How well do first-principles methods describe orthorhombic BaGe2?

Band gap: measured: 1.0 eV (orthorhombic) | calculated: r²SCANh 1.19 eV; r2SCAN meta-GGA 0.81 eV; G0W0 with spin-orbit coupling 1.11 eV; DFT (PBEsol) 0.40 eV; DD-RSH-CAM with spin-orbit coupling 0.97 eV; HSE06 with spin-orbit coupling 1.04 eV; r²SCAN+rVV10 0.74 eV; HSEsol 0.87 eV; GW (G0W0@HSE06) 1.17 eV; HSE06 hybrid DFT 0.93 eV
Density: measured: 5.14 g/cm³ (orthorhombic BaSi2 type) | calculated: r²SCANh 5.11 g/cm³; DFT (PBEsol) 5.42 g/cm³; HSEsol 5.33 g/cm³; r2SCAN meta-GGA 5.1 g/cm³; r²SCAN+rVV10 5.22 g/cm³; HSE06 hybrid DFT 5.12 g/cm³